First-principles data

diamond cubic Si (Fd-3m), Ga on Si's site next to Pt on Si's site, charge 0, spin 1/2, about Cs symmetry, nucleus: Si with 3 Si at 2.34 to 2.36 Å and 1 Pt at 2.35 Å, 2.35 Å from the atom with the most spin by DFT-HSE06 -> net spin on the atom (in its Voronoi cell) 0.211 electrons, net s spin on the atom (in its PAW sphere) 0.011 electrons, net p spin on the atom (in its PAW sphere) 0.080 electrons
4H-silicon carbide, tantalum incorporated on the silicon sublattice (TaSi), 4H polytype, charge 0, spin 1/2, on the quasi-cubic site of Si, about C1 symmetry, nucleus: Si with 4 C at 1.86 to 1.91 Å, 3.04 Å from the atom with the most spin by DD-PBE0 on HSE06 geometries (remark: not fully relaxed) -> net spin on the atom (in its Voronoi cell) 0.019 electrons
HZO (Pc), defect pair of lanthanum incorporated on the zirconium sublattice and lanthanum incorporated on the zirconium sublattice (LaZr–LaZr), polar orthorhombic phase, Hf and Zr in alternate (001) planes, charge -1, spin 1/2, about C1 symmetry, nucleus: Hf with 7 O at 1.98 to 2.30 Å, 3.97 Å from the atom with the most spin by DD-PBE0 on HSE06 geometries (remark: this charge is never the stable one) -> net spin on the atom (in its Voronoi cell) 0.007 electrons
rutile tin dioxide, defect pair of gallium incorporated on the tin sublattice and gallium incorporated on the tin sublattice (GaSn–GaSn), charge -1, spin 1/2, about Cs symmetry, nucleus: Sn with 6 O at 2.05 to 2.10 Å, 3.64 Å from the atom with the most spin by DD-PBE0 on HSE06 geometries -> net spin on the atom (in its Voronoi cell) 0.000 electrons
baddeleyite-type hafnium oxide, defect pair of nitrogen incorporated on the oxygen sublattice and scandium incorporated on the hafnium sublattice (NO–ScHf), charge +1, spin 1/2, on the O site with 3 Hf at a mean 2.08 Å, about C1 symmetry, nucleus: Hf with 7 O at 2.03 to 2.25 Å, 3.09 Å from the atom with the most spin by PBEsol on HSE06 geometries -> net spin on the atom (in its Voronoi cell) 0.013 electrons
monoclinic zirconia, defect pair of fluorine incorporated on the oxygen sublattice and niobium incorporated on the zirconium sublattice (FO–NbZr), charge +1, spin 1/2, on the O site with 3 Zr at a mean 2.09 Å, about C1 symmetry, nucleus: Zr with 7 O at 2.05 to 2.29 Å, 3.37 Å from the atom with the most spin by DD-PBE0 on HSE06 geometries -> net spin on the atom (in its Voronoi cell) 0.002 electrons
hexagonal lanthanum oxide (P3̄m1), chromium incorporated on the lanthanum sublattice (CrLa), charge -1, spin 2, about C1 symmetry, nucleus: La with 7 O at 2.34 to 2.96 Å, 3.98 Å from the atom with the most spin by DD-PBE0 on HSE06 geometries -> net spin on the atom (in its Voronoi cell) 0.003 electrons
diamond-cubic Ge (Fd-3m), interstitial Zn, at the measured lattice, charge +1, spin 1/2, about Td symmetry, nucleus: Ge with 4 Ge at 2.45 to 2.51 Å and 1 Zn at 2.87 Å, 2.87 Å from the atom with the most spin, mean of 6 alike by PBEsol on HSE06 geometries (remark: probably depends on the cell's size) -> net spin on the atom (in its Voronoi cell) 0.012 electrons